First-principles data

We ran HSE06 on the (110) surface plane of tetragonal AlWTaTi in P4mm, tetragonal (film 9.2 angstroms in thickness) and found that its workfunction is 4.93 eV.

We ran r2SCAN on the (010) surface plane of orthorhombic Au5Ta in Amm2, orthorhombic (film 7.0 angstroms in thickness) and found that its workfunction is 4.88 eV.

We ran r2SCAN+SOC on the (101) surface plane of tetragonal Au3Ca2Sr in P4/mmm, tetragonal (film 6.9 angstroms in thickness) and found that its workfunction is 3.15 eV.

We ran PBEsol on the (11-20) surface plane of rhombohedral Ge3C in R-3m, rhombohedral (film 9.1 angstroms in thickness) and found that its workfunction is 4.50 eV.

When the (101) surface plane of tetragonal Zn2AgY3 in P4/mmm, tetragonal (film 13.4 angstroms in thickness) is calculated with PBEsol, the workfunction is 3.39 eV.

We ran r2SCAN on the (001) surface of HfZrCoAs in P21/m (14.0 Å film) and found that its workfunction is 2.57 eV.

We ran r2SCAN+D3(BJ)-ATM on the (110) surface plane of tetragonal Rh2YCa in P4/mmm, tetragonal (film 4.8 angstroms in thickness) and found that its workfunction is 3.19 eV.

When a (101) thin film of ZnMo2Ti3 (~9 Å thick ({310} of the parent cubic lattice)) is calculated with vdW-DF-cx, the workfunction is 2.91 eV.

We ran HSE06 on the (11-20) surface of VB3 in R-3m (5.8 Å film) and found that its workfunction is 4.85 eV.

When the (110) surface of TaNbWSi6 in Fmm2 (8.0 Å film) is calculated with PBEsol, the workfunction is 4.79 eV.

When the (001) surface of RuAl2 in I4/mmm (8.4 Å film) is calculated with revTPSS, the workfunction is 3.02 eV.

We ran r2SCAN+SOC on the (110) surface plane of tetragonal Ir2Sc3Mg in P4/mmm, tetragonal (film 6.6 angstroms in thickness) and found that its workfunction is 3.73 eV.

We ran WC on the (010) surface plane of monoclinic AlGa2Sr2 in C2/m, monoclinic (film 4.6 angstroms in thickness) and found that its workfunction is 1.67 eV.

We ran r2SCAN+SOC on the (101) surface plane of tetragonal Ru5Ti4Si in P4/mmm, tetragonal (film 11.9 angstroms in thickness) and found that its workfunction is 3.59 eV.

When the (100) surface of LiCe2O3H in Immm (3.4 Å film) is calculated with PBEsol+SOC, the workfunction is 2.08 eV.

When the (0001) surface plane of hexagonal Ni3Pt3Mo in P6_3/m, hexagonal (film 6.4 angstroms in thickness) is calculated with r2SCAN, the workfunction is 5.34 eV.